DFT (r2SCAN) gives an O atom (bonded to 3 In at 2.09 to 2.16 Å) in amorphous In-Ga-Zn-O (In:Ga:Zn = 3:2:1) (defect-free quenched configuration #4) (remark: such values missed their lab check; a learned potential made the glass) a C_Q (e²qQ/h) of ¹⁷O of 3.09 MHz and an electric-field-gradient (EFG) asymmetry η of 0.66.